First-principles data

Calculations on Sr6S5Se (C2/m) with GGA-PBEsol (remark: doubtful) yield a cell volume per atom of 27.1 Å³ per atom.
With GGA-PBEsol, we obtain for tetragonal ScHf2Cu3 (P4/mmm) an incompressibility of 121 GPa.
Calculations on cubic V6ZnSb (Pm-3) with WC yield an electronic DOS in a window of about ±0.2 eV centered on the Fermi energy of 1.751 states/eV per atom.
With M06-2X, we obtain for monoclinic InGaAl2Sb2As2 (Cm) (+3.6% uniaxial strain along [010]) a calculated minimum direct energy gap of 3.301 eV.
Calculations on tetragonal V2Pd5Pt (I4/mmm) with GGA-PBEsol (remark: not the ground state; without LO-TO splitting) yield an ω_max(Γ) of 252 cm-1.
Calculations on tetragonal ZrPt2Ni (P4/mmm) with HSE yield a cell volume per atom of 15.1 Å³ per atom.
Calculations on AgPO3 (C2/m) with PBEsol+D3(BJ) yield an electron band mass of 0.43 m₀.
Calculations on SrBi2O4 (R-3m) (+1.5% uniaxial strain along [11-20]) with HSE06+D3(BJ) yield a calculated minimum direct energy gap of 3.663 eV.
With r²SCAN, we obtain for Hf2GeN4 (I-42d) a static dielectric constant of 27.3.
Calculations on monoclinic Mg8SeSTe6 (Pm) (-1% uniaxial strain along [010]) with r²SCAN (remark: without LO-TO splitting) yield an ω_max(Γ) of 314 cm-1.
With r²SCAN, we obtain for Mo2Si (P-62m) a D_calc of 8.372 g cm⁻³, a ⟨dNN⟩ of 2.530 Å, an a of 6.892 Å, a unit-cell parameter c of 3.182 Å and an average distance from the Mo site to the atoms in its nearest-neighbour shell of 2.699 Å.
Calculations on rhombohedral TaZrC2 (R3m) with r²SCAN yield a cell volume per atom of 12.3 Å³ per atom.
Calculations on orthorhombic Al3BP3As (Pmm2) with AM05 (remark: doubtful: it includes the strain energy of another functional's geometry) yield a formation energy from the elements of -0.27 eV/atom.
Calculations on tetragonal ordered Sn0.5Ge0.5As (I-42d) with AM05 yield a formation energy from the elements of 0.14 eV/atom.
With EAM (force field), we obtain for TaPt3 (P4/mmm) (remark: doubtful: it relaxed to a cell whose proportions differ from the given one's by over 8%) an incompressibility of 203 GPa.
With GGA-PBEsol, we obtain for rhombohedral SrCu4P2 (R-3m) a cell volume per atom of 15.2 Å³ per atom.
Calculations on trigonal Ca2Au2AsSb (P3m1) with PET-MAD-S 1.6 (machine-learned potential) yield an arithmetic mean of the Voigt and Reuss shear moduli of 27.67 GPa, a Hill-averaged Young's modulus of 70.82 GPa, a stiffness matrix element C11 of 130.9 GPa, a stiffness matrix element C12 of 73.09 GPa, a stiffness matrix element C13 of 21.07 GPa and a stiffness matrix element C33 of 57.24 GPa.
With rVV10, we obtain for As4O2SeS3 (P1) a formation energy from the elements of -0.54 eV/atom.
Calculations on tetragonal Pt3Zn (I4/mmm) with PET-OMAD-S (machine-learned potential) yield a softest optical mode frequency at q = 0 (negative if unstable) of 88.22 cm-1.
With HSE, we obtain for orthorhombic ordered Sn0.1Si0.4Ge0.5 (Imm2) a hole effective mass (harmonic mean over directions) of 0.159 m₀.
With r²SCAN, we obtain for CaPdAgSi2 (I-4m2) an electrical resistivity at 300 K of 15.5 μΩ-cm.
With HSE, we obtain for rhombohedral MoNi2Si3 (R3m) an electronic DOS in a window of about ±0.4 eV centered on the Fermi energy of 0.307 states/eV per atom.
With OFR2, we obtain for orthorhombic WRu2Ag (Ama2) a cell volume per atom of 14.5 Å³ per atom.
Calculations on AlAsSiO (P4/nmm) with r²SCAN yield a D_calc of 3.761 g cm⁻³, a ⟨dNN⟩ of 2.161 Å, an a of 3.461 Å, a unit-cell parameter c of 10.76 Å and an average distance from the Al site to its 4 nearest neighbors of 1.894 Å.